First-principles data

When Ni₅Pt₇ (C2/m) is calculated with r2SCAN meta-GGA, the average Bader volume of Ni is 10.2 Å3 and the average Bader volume of Pt is 16.1 Å3.

When DyFe₂Ge₂ (I4/mmm) is calculated with r2SCAN meta-GGA, the average Bader volume of Dy is 16.3 Å3, the average Bader volume of Fe is 13.6 Å3 and the average Bader volume of Ge is 19.8 Å3.

When MgMnInS4 (Imma) is calculated with r2SCAN meta-GGA, the average Bader volume of Mg is 6.6 Å3, the average Bader volume of Mn is 10.4 Å3, the average Bader volume of In is 14.7 Å3 and the average Bader volume of S is 28.8 Å3.

When La₄CuGe₃ (Pmm2) is calculated with r2SCAN meta-GGA, the average Bader volume of La is 26.3 Å3, the average Bader volume of Cu is 24.0 Å3 and the average Bader volume of Ge is 28.6 Å3.

We ran r2SCAN+rVV10 on C₁₆H₁₃BN₂ (P2₁) and found that its average Bader volume of C is 10.9 Å3, its average Bader volume of H is 6.3 Å3, its average Bader volume of B is 2.4 Å3 and its average Bader volume of N is 16.5 Å3.

We ran r2SCAN meta-GGA on La₅Rh₂Ag (I4/mcm) and found that its average Bader volume of La is 26.9 Å3, its average Bader volume of Rh is 28.5 Å3 and its average Bader volume of Ag is 36.8 Å3.

We ran r2SCAN meta-GGA on Cs₂UO₂F₄ (C2/m) and found that its average Bader volume of Cs is 34.4 Å3, its average Bader volume of U is 14.7 Å3, its average Bader volume of O is 17.5 Å3 and its average Bader volume of F is 16.5 Å3.

We ran r2SCAN meta-GGA on SrLaAgGe (F-43m) and found that its average Bader volume of Sr is 19.4 Å3, its average Bader volume of La is 25.0 Å3, its average Bader volume of Ag is 30.5 Å3 and its average Bader volume of Ge is 35.6 Å3.

When C₁₀H₁₁BrClNO₃ (P2₁) is calculated with r2SCAN+rVV10, the average Bader volume of C is 8.2 Å3, the average Bader volume of H is 5.4 Å3, the average Bader volume of O is 15.3 Å3, the average Bader volume of N is 15.8 Å3, the average Bader volume of Br is 33.0 Å3 and the average Bader volume of Cl is 28.7 Å3.

We ran r2SCAN+rVV10 on Rb₃CaGe₂Cl₉ (P-3m1) and found that its average Bader volume of Rb is 30.7 Å3, its average Bader volume of Ca is 12.4 Å3, its average Bader volume of Ge is 15.2 Å3 and its average Bader volume of Cl is 33.3 Å3.

We ran r2SCAN meta-GGA on SrIrAs₂ (R-3m) and found that its average Bader volume of Sr is 18.5 Å3, its average Bader volume of Ir is 21.8 Å3 and its average Bader volume of As is 22.2 Å3.

We ran r2SCAN+rVV10 on Cs4La6OsBr13 (P-1) and found that its average Bader volume of Cs is 41.4 Å3, its average Bader volume of La is 24.3 Å3, its average Bader volume of Os is 37.4 Å3 and its average Bader volume of Br is 42.4 Å3.